Computed values

tetragonal Au2Cu5Pd (I4/mmm) was studied in r2SCAN meta-GGA, where its Pd 4d orbital occupancy per atom equals 9.5, its EF-referenced center of mass of the occupied Pd 4d partial DOS equals -2.93 eV, its Cu 3d orbital occupancy per atom equals 9.8, its EF-referenced center of mass of the occupied Cu 3d partial DOS equals -2.55 eV, its Au 5d orbital occupancy per atom equals 9.7 and its EF-referenced center of mass of the occupied Au 5d partial DOS equals -5.04 eV.

rhombohedral FeLi2O8Rh3 (R-3m) was studied in r²SCAN+U, where its intensity reflection coefficient at 450 nm equals 23 %, its intensity reflection coefficient at 550 nm equals 20 %, its intensity reflection coefficient at 633 nm equals 18 % and its intensity reflection coefficient at 650 nm equals 18 %.

YSc2Mg9 (R-3m) was studied in r2SCAN meta-GGA, where its Y 4d orbital occupancy per atom equals 2.5, its EF-referenced center of mass of the occupied Y 4d partial DOS equals -1.18 eV, its Sc 3d orbital occupancy per atom equals 2.0 and its EF-referenced center of mass of the occupied Sc 3d partial DOS equals -0.80 eV.

tetragonal Ag6InSb (P4/mmm) was studied in r2SCAN meta-GGA, where its DOS at EF equals 0.25 per eV per atom.

Within r2SCAN meta-GGA, cubic Fe6Sn23 (Fm-3m) is found to have a DOS at EF with SOC of 0.55 per eV per atom.

tetragonal CaIn6Pt4 (I-42m) was studied in r2SCAN meta-GGA, where its Im ε_inter at ħω = 0.5 eV equals 18, its Im ε_inter at ħω = 0.75 eV equals 12, its Im ε_inter at ħω = 1 eV equals 9.8, its Im ε_inter at ħω = 1.25 eV equals 12, its Im ε_inter at ħω = 1.5 eV equals 18 and its Im ε_inter at ħω = 2 eV equals 17.

tetragonal MgN2Ti (I4_1/amd) was studied in r2SCAN meta-GGA, where its C11 equals 438 GPa, its C12 equals 170 GPa, its C13 equals 124 GPa, its C33 equals 378 GPa, its C44 equals 200 GPa and its C66 equals 200 GPa.

Within HSE06 hybrid DFT, Mg2TaVO6 (P21/m) is found to have a theoretical VBM–CBM gap of 2.88 eV.